formula; symmetry; case; functional; remark; result
an O vacancy near the interface of amorphous Al2O3 on amorphous InGaZnO4; -; 3.8 Å into the amorphous InGaZnO4 from interface 1, at a site bonded to 3 Ga; HISS; "one site in one model; shallow levels aren't counted; a nearby site is lower; a lower state of another sort isn't counted; a lower structure may be missing"; "stable charge with the Fermi level at the VBM of amorphous InGaZnO4 2 e; stable charge with the Fermi level at the CBM of amorphous InGaZnO4 0.00 e"
H interstitial in amorphous Ga-Zn-O (Ga:Zn = 1:1); -; EF at the CBM, referenced to ½H2; r²SCAN; "a learned potential made the glass; not checked against measurements; some of its traps are shallow in r2SCAN, and may ionise in a larger cell"; standard deviation over sites of the formation energy (charge -1) 0.29 eV
Bi substituting for S in free-standing monolayer 1T-SnS2; -; -; r2SCAN+rVV10; a further charge may be stable; most stable charge with Fermi level in mid gap 1 e
SiO2(101) (α-cristobalite, single SiOH: 4.9 nm⁻²); -; "C atom (in a molecule with no bond to the surface; bonded to 3 H and C) of intact adsorbed MeCHO, adsorbate coverage of 0.61 per nm²"; HSE06 ΔSCF on r2SCAN+rVV10 geometries; "not checked against measurements; at best metastable, as a reacted form is lower"; core-level C 1s binding-energy shift (relative to C bonded to 3 H and C in gaseous MeCHO) -0.03 eV
gaseous [LiI]2; -; name: lithium iodide dimer; binary-encounter-Bethe (BEB) theory on Hartree-Fock orbitals with an ωB97M-V threshold; not checked against measurements; "electron-impact ionization rate coefficient (Maxwellian electrons, kT = 2 eV) 1.1e-15 m³/s; electron-impact ionization rate coefficient (Maxwellian electrons, kT = 3 eV) 7.2e-15 m³/s; electron-impact ionization rate coefficient (Maxwellian electrons, kT = 5 eV) 3.7e-14 m³/s; electron-impact ionization rate coefficient (Maxwellian electrons, kT = 10 eV) 1.5e-13 m³/s"
bare W(110) slab; -; "reaction Mo(PhEt)2 → C16H19Mo* + H* (by C-H scission; Mo(PhEt)2 = bis(ethylbenzene)molybdenum), 1.13 nm² surface unit cell, gas-phase pressure of 10 Pa"; transition-state theory on rev-vdW-DF2//r2SCAN+rVV10; "this method missed its lab check on sticking probabilities; a lower, reacted state exists; crowded by its periodic images; the adsorbed molecule has a nearly broken bond"; "Arrhenius activation energy of the reaction from the adsorbed state (250 °C) 0.61 eV; log10 of the rate constant of the reaction from the adsorbed state in s⁻¹ (250 °C) 5.3"
reaction Mo((CH3)3CN)2(N(CH3)2)2* → Mo((CH3)3CN)2(N(CH3)2)* + N(CH3)2* on Mo(110) precovered with 9.1 NH per nm²; -; surface cell area 1.75 nm²; rev-vdW-DF2; "this method missed its lab check on clean surfaces' barriers; the layer rearranges into a higher form than its reference, and a lower one may exist; it binds differently on the clean surface"; energy of the transition state less that on the clean surface, both relative to the gas 3.74 eV
CH adsorbed on Co/Si-terminated CoSi(100); -; -; r2SCAN+rVV10//rev-vdW-DF2; "the same calculation in rev-vdW-DF2 missed its lab check; the slab's lower magnetic state isn't used"; formation energy (against CH4(g) and H2(g)) 1.24 eV
amorphous oxide with a metal composition of In:Ga:Zn = 1:4:1; -; "Ga atom (bonded to 6 O; to 5 O without the defect; 3.53 Å from the defect) at interstitial H (charge -1; as a hydroxyl; nearest metals Ga at 2.4 Å, Ga at 2.4 Å, Ga at 2.4 Å, Ga at 2.5 Å and Ga at 2.8 Å)"; HSE06 on r2SCAN geometries; "such values missed their lab check; a learned potential made the glass; it may ionize in a larger cell; metals trap two of the electrons, and in HSE06 such forms are almost never as stable as charge +1"; quadrupole coupling C_Q of ⁷¹Ga -15.2 MHz
InGaZnO4 in the amorphous phase; -; "O atom (bonded to 2 In and 2 Zn; 3.42 Å from the defect) at interstitial H (charge -1; as H on metal; nearest metals Ga at 1.6 Å, Ga at 2.1 Å, Zn at 3.3 Å, In at 3.3 Å and Ga at 3.3 Å)"; LAK on r2SCAN geometries; "such values missed their lab check; a learned potential made the glass; usually not the lowest form at this charge"; quadrupole coupling C_Q of ¹⁷O -3.22 MHz
2L H-MoTe2 (parallel, AbA BcB → AbA CaC sliding); -; vertical pressure Pz = 2 GPa, site labels in bottom-up order, uppercase anions; DFT-LDA; the same calculation in r2SCAN+rVV10 missed its lab check; width of a shear domain wall (Frenkel-Kontorova model) 2.26 nm
the reaction TaHF4* → TaF4* + H* on Al-terminated Al3Ta(110); -; -; rev-vdW-DF2; -; "Ta-H distance in the transition state (breaking bond) 2.48 Å; magnitude of the transition state's imaginary frequency (rigid slab) 178 cm-1; net Bader charge on the adsorbate in the transition state -2.33 e; zero-point correction to the forward barrier -0.07 eV"
[VOCl2(OH)(H2O)2](aq) ⇌ [VO2Cl2]⁻(aq) + 2 H2O + H⁺(aq); -; -; PBE0-D3(BJ)/SMD//B3LYP-D4 with no outer waters and a literature proton hydration energy; "the same calculation in ωB97M-V/SMD missed its lab check; the method's mean absolute error on like measurements is 4.1 log units"; pKa at 25 °C -8.3
gaseous AlEtCl2; -; name: dichloro(ethyl)aluminium; CCSD(T)//ωB97X-D3(BJ); not checked against measurements; "adiabatic electron affinity 0.85 eV; anion vertical detachment energy 1.94 eV"
orthorhombic Ca3Al2Si2; Immm, no. 71; r2SCAN-relaxed structure, a < b < c; HSE06 + Boltzmann transport with a constant relaxation time; "the same calculation in r2SCAN missed its lab check on Hall coefficients for a constant mean free path; a component's sign depends on the scattering that is assumed; so anisotropic that a polycrystal's value can lie far from the mean"; "ordinary weak-field Hall coefficient at 295 K (negative if electron-like) (field along a) 2.28 ×10⁻¹⁰ m³/C; ordinary weak-field Hall coefficient at 295 K (negative if electron-like) (field along b) -0.717 ×10⁻¹⁰ m³/C; ordinary weak-field Hall coefficient at 295 K (negative if electron-like) (field along c) 4.29 ×10⁻¹⁰ m³/C; ordinary weak-field Hall coefficient at 295 K (negative if electron-like) (averaged over directions) 1.95 ×10⁻¹⁰ m³/C"
Si–N bond-breaking reaction between OH⁻ and SiF2-NH in the Si3N4 model ring SiF2NH(SiH2NH)2 under aqueous conditions; -; plus 3 explicit H2O, etchant conc. 1 M, proceeding associatively on a path other than the lowest found; PBE0-D3(BJ)/SMD//B3LYP-D4; "this method missed its lab check; ωB97M-V's Si-N barriers are far below those from measured etch rates"; Gibbs energy barrier at 25 °C (largest rise from the reactants or any minimum reached first) 59.0 kJ/mol
amorphous oxide with a metal composition of In:Ga:Zn = 2:1:3; -; "O atom (neighbours Zn at 1.89 Å (which has 3 O), Zn at 1.91 Å (4 O), Zn at 2.06 Å (4 O), Zn at 2.21 Å (5 O); 5.06 Å from the defect) at an O vacancy (charge +1; the missing O was bonded to 3 In and 1 Zn; nearest metals In at 2.3 Å, In at 2.4 Å, Zn at 2.5 Å, In at 2.8 Å and Ga at 3.0 Å)"; LAK on r2SCAN geometries; "a learned potential made the glass; this form is never the stable one in HSE06"; "net s spin on the atom (in its PAW sphere) 0.003 electrons; net p spin on the atom (in its PAW sphere) 0.062 electrons"
thermal ALD of ruthenium on Ru(0001) with [RuCl2(CO)3]2 as the precursor and (CH3)3CNH2 as the co-reactant; -; doses: 10 Pa for 2 s then 100 Pa for 10 s, with 5 s purges; a mean-field microkinetic model on RPBE//rev-vdW-DF2 (worse than guessing on published processes); "this model missed its lab check; the model has no sink for the precursor's carbon, so any that stays limits growth; no growth of Ru; that may be false, as this functional puts deposition too far uphill"; "net Ru growth per cycle (100 °C) 0.00 atoms/nm²; net Ru growth per cycle (200 °C) 0.00 atoms/nm²; net Ru growth per cycle (300 °C) 0.040 atoms/nm²"
clean Si0.75Ge0.25(001)-2×1; -; band of the bend of SiH bonded to Ge and two Si (2 modes per cell) at the reacting site after the step SiH4(g) → SiH3* + H* (at the two atoms of one dimer (bare Si and bare Si)), 2.4 nm² cell; r2SCAN+rVV10; the product may have lower forms; "harmonic wavenumber of the band's lowest mode 609 cm-1; harmonic wavenumber of the band's highest mode 621 cm-1"
cubic Ge; Fd-3m, no. 227; interstitial K atom at an intrinsic stacking fault (ISF) on (111), charge state +1, relative to its most stable bulk site; PBEsol on rescaled r2SCAN geometries (VASP); not checked against measurements; site energy (1.6 Å from the fault's middle, beside 6 Ge) -1.152 eV
Si(100)-(2×1), with one H on each dimer atom; -; "etch step (*Ge)(*Si)(*SiH)SiF + HF(g) + H2O(g) → (*Si)(*SiH)SiF2 + *GeH + H2O(g) (HF breaking the Si-Ge back bond, with H2O as the proton's relay; Ge in place of one of the site's Si neighbours), 1.18 nm² cell"; r2SCAN+rVV10; the saddle covers only a later part of the step; "Si-F distance at the transition state (a bond that the reaction forms) 1.64 Å; O-H distance at the transition state (a bond that the reaction forms) 0.98 Å; Ge-H distance at the transition state (a bond that the reaction forms) 1.91 Å; F-H distance at the transition state (a bond that the reaction breaks) 1.69 Å; O-H distance at the transition state (a bond that the reaction breaks) 1.15 Å; Si-Ge distance at the transition state (a bond that the reaction breaks) 3.18 Å"
clean monoclinic ZrO2(-111) surface; -; "surface Zr atom (bonded to 6 O, and to O of the adsorbate; 1.3 Å below the adsorbate-free surface's top heavy atom) beside intact adsorbed MeOH, adsorbate coverage of 0.75 per nm²"; HSE06 ΔSCF on r2SCAN+rVV10 geometries; "its lab check passed, but had no case like this; its calibration, in a metal, may not carry over; less sure for a transition metal in a compound"; core-level Zr 3d5/2 binding energy (from the vacuum level of the adsorbate-free surface, calibrated to one measured line) 186.84 eV
annealed fcc Ir(100) surface with 4.2 randomly deposited Cl atoms per nm²; -; arithmetic mean, n = 2 samples, simulation cell 118 Å² in area; LAK + Boltzmann transport; the same calculation in r2SCAN missed its lab check; "diffuseness 1 - p of electron scattering (share of drift momentum lost, 0 if specular) 0.719; added resistivity times thickness per surface of a thick film 5.40 μΩ cm nm"
hydroxylated hexagonal-phase La2O3 (0001) (OH coverage = 10.0 nm⁻²); -; "reaction O-H* + O-HfCl3* → (O)2HfCl2* + HCl (later ligand exchange; following O-H* + HfCl4 → O-HfCl3* + HCl; the grafted Hf is bonded to one O and two OH of the surface), 1.20 nm² surface cell"; transition-state theory on rev-vdW-DF2//r2SCAN+rVV10; "r2SCAN+rVV10 missed its lab check on barriers; a lower path may exist; the products lie above the transition state; the saddle may be that of another motion"; "log10 of the rate constant of crossing the barrier in s⁻¹ (100 °C) -6.2; log10 of the rate constant of crossing the barrier in s⁻¹ (200 °C) -1.9; log10 of the rate constant of crossing the barrier in s⁻¹ (300 °C) 0.9; log10 of the rate constant of crossing the barrier in s⁻¹ (400 °C) 2.9"
gas-phase dissociation ZrF(NMe2)2 → Zr(NMe2)2 + F; -; -; B2GP-PLYP-D3(BJ)//ωB97X-D3(BJ); "not checked against measurements; a ground state's spin is unsure"; bond dissociation energy at 0 K 6.98 eV
C_i near the SiO2/4H-SiC interface on the polar c-plane faces; -; 4.2 Å into 4H-SiC from interface 1 (Si-face (0001), SiO2/4H-SiC), 1 C + 2 Si bonds at q = +2, 1 C + 3 Si bonds at q = -2; HSE; "one site in one model; its depth differs with its charge"; "net spin moment (charge state -2) 0.00 μB; length of the C atom's shortest bond, to C (charge state -2) 1.458 Å; intrinsic atomic orbital (IAO) charge of the C atom (charge state -2) -0.89 e"
amorphous oxide with a metal composition of In:Ga:Zn = 1:1:4; -; "Zn atom (bonded to 4 O; to 5 O without the defect; 3.33 Å from the defect) at an O vacancy (charge +2; the missing O was bonded to 4 Zn; nearest metals Zn at 2.0 Å, Zn at 2.1 Å, Zn at 2.2 Å, Zn at 2.8 Å and Zn at 3.3 Å)"; r²SCAN; "such values missed their lab check; a learned potential made the glass"; "quadrupole coupling C_Q of ⁶⁷Zn 45.2 MHz; field-gradient asymmetry η 0.09"
AlH3I* → AlH2I* + H* on Cu(111); -; -; r2SCAN+rVV10//rev-vdW-DF2; "this method puts whole depositions too far uphill; a bond is so stretched that an adsorbate may be little more than its pieces"; reaction energy (each species adsorbed separately) -0.25 eV
amorphous oxide with a metal composition of In:Ga:Zn = 3:1:2; -; "In atom (bonded to 5 O; to 4 O without the defect; 3.99 Å from the defect) at an O vacancy holding one H (charge -1; as H on metal; the missing O was bonded to 3 In and 1 Zn; nearest metals Zn at 1.7 Å, In at 2.1 Å, In at 2.4 Å, In at 2.5 Å and In at 3.5 Å)"; r²SCAN; "not checked against measurements; a learned potential made the glass; it may ionize in a larger cell; metals trap two of the electrons, and in HSE06 such forms are almost never as stable as charge +1; without the cell's charged background, about 0.2 eV higher per unit of positive charge; with the core hole its sign may differ"; "initial-state In 1s binding-energy shift (relative to its element's mean in the defect-free film) 0.12 eV; initial-state In 1s binding-energy shift (relative to the same atom without the defect) -0.05 eV"
low-k organosilicate glass (SiCOH) with a 2:3 CH3:Si ratio (Si27C18O45H54 supercell); -; reaction Si-O + HCl → Si-Cl + H-O of one molecule with one Si-O bond, single typical site, bond length 1.62 Å, target Si coordination: 4 O, leaving O coordination: 2 Si, bond angle at O: 139°, molecule alongside but not yet reacted; r2SCAN+rVV10; the glass is a bond-switching model; "Bader charge of the attacked Si 3.26 e; Bader charge of the leaving O -1.65 e; Bader charge of the molecule's Cl -0.39 e; Bader charge of the transferred H 0.37 e"
amorphous Al2O3; -; reaction Al-O + H2O → Al-OH + H-O of one molecule with one Al-O bond, at one 1.83 Å bond picked for a low transition state and for a low product, with the attacked Al bonded to 5 O, and the leaving O to 3 Al at angles of 118° and 148° to the bond, before the molecule comes; r2SCAN+rVV10; a learned potential made the glass; "Bader charge of the attacked Al 2.51 e; Bader charge of the leaving O -1.66 e"
aqueous Si-H on the dimer of a nine-atom cage cut from Si(100) and capped with H; -; initial state, bond at the dash not yet attacked; B3LYP-D4/C-PCM; -; Si-H distance (bond to the leaving group) 1.489 Å